First-principles data

* Ca4Sn4Te7Se in I4mm: HSE calculated Eg 0.9 eV
* Zn2PI in Pna21: r2SCAN+rVV10 enthalpy of formation -0.4 eV atom⁻¹
* Ge2SbTe2 in R3m: r2SCAN+rVV10 mass density 6.15 g/cm3, energy above the convex hull of competing phases 49 meV/atom, cohesive energy 3.20 eV atom⁻¹
* AlSb in Cm: r2SCAN+rVV10 mass density 4.12 g/cm3, energy above the convex hull of competing phases 120 meV/atom, cohesive energy 3.39 eV atom⁻¹; vs observed: AlSb (F-43m): cohesive energy = 3.6 eV per atom; AlSb (sphalerite, F-43m): density = 4.218 g/cm³
* Mg4P6ON12 in I-43m: r²SCAN mean atomic volume 12 A^3/atom
* ScTa3O6 in P6322, temperature: 300: HSE c-axis lattice thermal conductivity at room temperature from the Boltzmann transport equation with HSE06 9.03 W m-1 K-1
* Co4NiBe3GeSi in R3m: r²SCAN calculated Eg 0.0 eV
* Pd2GeAs in Pmn21: anisotropic Eliashberg theory in r2SCAN superconducting transition temperature from anisotropic Eliashberg theory with the r2SCAN functional 1.8 K
* Ni3InGe2 in P6/mmm: r²SCAN bulk modulus B0 144 GPa
* CeFeCo3Cu in P-6m2: r²SCAN mass density 8.48 g/cm3, energy above the convex hull of competing phases 168 meV/atom, cohesive energy 4.43 eV atom⁻¹, total density of states (TDOS) at EF 0.93 per eV per atom
* MgH2 in Cmce: r²SCAN mass density 1.22 g/cm3, energy above the convex hull of competing phases 71 meV/atom, cohesive energy 2.32 eV atom⁻¹; vs observed: MgH2 (P42/mnm): density = 1.38 g/cm³, cohesive energy = 658.3 kJ/mol, or 2.274 eV per atom (298 K)
* HBO2 in C2: r²SCAN hydrostatic charge constant (dh) 5.5 pC/N, algebraically smallest principal piezoelectric strain constant under a polar-axis field -5.6 pC/N, maximum shear piezoelectric coefficient 35.5 pC/N, maximum thickness-shear electromechanical coupling coefficient k² 28.3 %, clamped-film sensing figure of merit 25.0 GV/m
* Li3Sc4Ni4Zn3Sb7 in Imm2: HSE enthalpy of formation -0.8 eV atom⁻¹
* RbBaYWO6 in F-43m, temperature: 900, bands: hse06, carriers: electrons, doping: 19: phonons at Γ and the response to a field (r2SCAN) static dielectric constant εs (AMSET input) 34.8, effective polar-optical-phonon (POP) energy 67 meV
* ZnTlAlSiAs4 in I-4, wavelength: 630, thickness: 600, diameter: 10, bias: 0.5, gap: HSE06, bands: semilocal: HSE06, with r2SCAN's spin-orbit correction calculated band gap energy Eg of the photodiode material 1.33 eV
* Ge3N4 in I-43d: evGW0 from r2SCAN minimum vertical QP gap in eigenvalue-only self-consistent GW with fixed W (evGW0) 3.89 eV
* AgMgF5 in C2/c, anion: F: r²SCAN hydrolysis energy (forming HF) -2.67 eV per H₂O
* Ga3AlN4 in Pm: r²SCAN r2SCAN Boltzmann-transport lattice thermal conductivity κl along the best-conducting direction at room temperature 164.85 W m-1 K-1
* La6Ga24Sb29 in P-3m1, gap: HSE06, wavelength: 365, period: 100, width: 30, height: 150: r2SCAN, with independent particles film n at 365 nm 3.75, extinction coefficient k of the film at 365 nm 2.23
* Zr6ReOs2 in I4/mcm: r²SCAN enthalpy of formation -0.3 eV atom⁻¹
* LaPd2Cd3 (11-21) in P6/mmm: r²SCAN γ_surf 0.9 J m⁻²
* In2Se3 in Cm: optB86b-vdW calculated Eg 0.3 eV; vs observed: In2Se3 (phase not stated): band gap = 1.3 eV
* ZrB2 in I41/amd: r²SCAN r2SCAN square-wire resistivity ρ (w = 8 nm, T = 300 K) 70.4 micro-ohm cm
* La3Y9Sc7Al12SbO48 in R3: r²SCAN mean atomic volume 12 A^3/atom
* Tl3MoNF5 in P1: r2SCANh enthalpy of formation -1.9 eV atom⁻¹
* LiMgCdInTe4 in I-4: r2SCAN with the gap of HSE06, with independent particles extinction coefficient k of the film at 248 nm 1.47, film n at 248 nm 2.83
* Cs3AlCH2Te2 in Pbca: r²SCAN enthalpy of formation -0.8 eV atom⁻¹
* NaMoO2 in P-1: HSE calculated direct band gap 1.94 eV, mass density 5.99 g/cm3, energy above the convex hull of competing phases 35 meV/atom
* Mg2Ni4Cr3Mo3O24 (100) in Amm2: r²SCAN γ_surf 0.8 J m⁻²
* MoO3 in Pbcn: r2SCAN with the gap of HSE06, with independent particles largest principal refractive index in the long-wavelength limit 2.37, E0 (Wemple-DiDomenico model) 5.9 eV
* KN3H in P1: HSEsol enthalpy of formation -0.2 eV atom⁻¹
* Ga4Al6BiSb7As2 in P1: r2SCANh enthalpy of formation -0.3 eV atom⁻¹